Calculated properties

When the reaction of SiH₃N(CH₃)₂ with SiH₂Cl₂ to form SiH₃SiHCl₂ and HN(CH₃)₂ in the gas phase is calculated with CCSD(T)//ωB97X-D3(BJ) (remark: not checked against measurements), the enthalpy of reaction at 298 K is 51.2 kJ/mol.
When an ordered monolayer of the carboxylic acid C13H26O2 (R-COOH → RCOO* + H*, R = dodecyl, H* on a surface anion) on TiO₂(101) (anatase, clean surface) (3.45 molecules per nm², 2 per cell) is calculated with optB88-vdW on rev-vdW-DF2 geometries (remark: this kind of calculation missed its lab check; such changes were mostly too negative), the WF shift vs. uncoated substrate (flat-band vacuum-level step) is -1.14 eV.
When gaseous MoPhCl5⁺ (doublet, rearranged, cation of: pentachloro(phenyl)molybdenum) is calculated with ωB97X-D3(BJ), the Hirshfeld charge on Mo is 0.69 e, the lowest Hirshfeld partial charge on any Cl atom is -0.01 e, the most positive chlorine Hirshfeld atomic charge is 0.10 e, the Hirshfeld Nα − Nβ for the Mo atom is 0.77, the lowest Hirshfeld spin population on a single Cl atom is 0.00 and the maximum Hirshfeld net spin (α − β) at any one chlorine centre is 0.08.
We ran rev-vdW-DF2 on Zn-substituted Rh(110) (one host atom replaced in the top layer) (remark: this method missed its lab check on pure metals) and found that its reaction energy ΔE for host + Zn(s) → Zn-substituted host + Rh(s) is -1.36 eV and its segregation energy E_seg with respect to the same type of site at a depth of 5.2 Å (negative if this site is favoured) is -0.89 eV.
When an isolated pair of neutral Rb and Ir atoms (lowest electronic state found, the interaction energy over the bare nuclei's repulsion) is calculated with scalar-relativistic r²SCAN (remark: not checked against measurements; lacks spin-orbit coupling, which matters here), the φ(r = 1.1 Å) is 0.00381, the φ(r = 1.2 Å) is 0.00260, the φ(r = 1.3 Å) is 0.00177, the φ(r = 1.4 Å) is 0.00118, the φ(r = 1.5 Å) is 0.000773 and the φ(r = 1.6 Å) is 0.000488.
When the etch step (*O)3Si(CH3) + HF(g) + NH3(g) → (*O)2SiF(CH3) + *OH + NH3(g) (HF breaking the Si-O back bond, with NH3 as the proton's relay) on amorphous SiO₂ with a surface Si-CH₃ density of 4.1 nm⁻² (at the Si that starts bonded to O at 1.62, O at 1.64, O at 1.67 and C at 1.85 Å, whose 1.62 Å bond breaks, 1.45 nm² cell) is calculated with r²SCAN+rVV10 (remark: one patch of a glass that a learned potential made; one site of one small amorphous model), the calculated electronic band gap of the thin slab prior to the step, with surface states included is 6.14 eV.
We ran PBEsol ΔSCF on r²SCAN+rVV10 geometries on a C atom (bonded to 2 H, C and Zn; one of 2 alike) of intact adsorbed ZnEt2 on (0001)-oriented β-Si₃N₄ with surface concentrations of 6.0 × 10¹⁴ NH₂/cm² and 6.0 × 10¹⁴ NH/cm² (coverage 0.67 per nm²) (remark: not checked against measurements) and found that its core-level C 1s binding-energy shift (relative to C bonded to 2 H, C and Zn in gaseous ZnEt2) is -2.24 eV.
We ran DFT-r2SCAN on an O atom (bonded to 4 Zn; to 1 In and 3 Zn without the defect; 2.98 Å from the defect) at an O vacancy holding one H (charge +1; as H on metal; the missing O was bonded to 1 In and 3 Zn; nearest metals In at 1.9 Å, Zn at 2.0 Å, Zn at 2.0 Å, Zn at 2.3 Å and Zn at 3.4 Å) in amorphous In-Zn oxide (In:Zn = 1:3) (remark: not checked against measurements; a learned potential made the glass; includes a lasting rearrangement of the glass; without the cell's charged background, about 0.2 eV higher per unit of positive charge; with the core hole its sign may differ) and found that its O 1s binding energy shift in the initial-state approximation, relative to the O mean in the pristine film is -0.49 eV and its initial-state O 1s core-level binding energy shift relative to the same atom in the defect-free structure is -0.08 eV.
When Be-doped polar orthorhombic Hf₀.₅Zr₀.₅O₂ (Pca2₁) with Be on 3.12% of cation sites and charge-compensating vacancies on 1.56% of O sites ((001) film at 0% biaxial strain, one quasi-random Zr16Hf15BeO63 cell, single domain, axis 1 the long one and 3 along the polarization as counted from fluorite) is calculated with r²SCAN+rVV10, the piezoelectric tensor component e33 at fixed internal coordinates is 0.59 C/m2, the internal-strain contribution to the piezoelectric constant e33 is -1.95 C/m2 and the clamped-ion elastic modulus C33 is 431 GPa.
When Pca2₁ ZrO₂ with 6.25% Ce on the cation sites ((001) film at 0% biaxial strain, one quasi-random Zr30Ce2O64 cell, uniform polarization reversal with oxygen crossing the cation planes, through Pbcm) is calculated with DFT (LDA) (remark: not checked against measurements), the polarization reversal barrier is 134.2 meV per formula unit, the ΔE between final and initial polarization states, E_final − E_initial, with dopants kept on their original sites is -0.2 meV per formula unit and the Ps = ΔP/2 along the c axis is 68.5 μC/cm2.
We ran HSE06 on r²SCAN+rVV10 geometries on layered hexagonal phase of AlN containing lithium at 4.17% and titanium at 8.33% of the cation sites, constrained to stay flat (stress-free, one quasi-random Al42Ti4Li2N48 cell) (remark: not checked against measurements) and found that its energy difference from the wurtzite phase, E − E_wurtzite is 137.5 meV per formula unit.
We ran PBE0-D3(BJ)//ωB97X-D3(BJ) on the gas-phase dissociative ionization e⁻ + TaMe2 → TaMe⁺ + CH3 + 2 e⁻ (remark: not checked against measurements) and found that its thermochemical reaction threshold ΔE(0 K) is 9.83 eV.
We ran RPBE ΔSCF on r²SCAN+rVV10 geometries on a Si atom (in SiH3; bonded to 3 H, and to 2 Ni of the surface) of reacted SiH3Cl (split into SiH3 (on Ni) and Cl (on Al and Ni)) on clean (110)-oriented NiAl surface (coverage 1.08 per nm²) (remark: not checked against measurements; other products may be lower) and found that its Si 2p3/2 binding energy shift relative to Si bonded to 3 H and Cl in gas-phase SiH₃Cl, with the work function of the adsorbate-free surface added is -3.63 eV.
We ran DFT-r2SCAN on Mn at the Ir/TiN coincidence phase boundary with (111) planes facing each other and Ti-terminated TiN (one solute atom per 1.02 nm², matched at 16:13 surface cells, rotated by 13.9°, TiN strained by 0.8% and 0.8%) (remark: not checked against measurements; an idealized interface, with no sites tried inside the TiN; the conductor would break within itself first) and found that its free-surface segregation energy in iridium, solute on the Ir fracture surface, referenced to a bulk substitutional site (negative if bound) is -0.30 eV.
We ran PBE0-D3(BJ)//ωB97X-D3(BJ) on the gas-phase dissociative electron attachment e⁻ + SnMeCl3 → SnCl3 + CH3⁻ (remark: not checked against measurements) and found that its thermochemical reaction threshold ΔE(0 K) is 2.87 eV.
We ran r²SCAN-D4//ωB97X-D3(BJ) on the product complex of the gas-phase reaction Hf(CH3O)(MeCp)2(CH3) + Si(OH)(NH2)3 → Hf(OSi(NH2)3)(MeCp)2(CH3) + CH3OH (singlet; second reactant: a molecular model of a silanol on nitride; surface modeled: silicon nitride) (remark: not checked against measurements) and found that its enthalpy change from the free reactants at 298 K is -55.3 kJ/mol.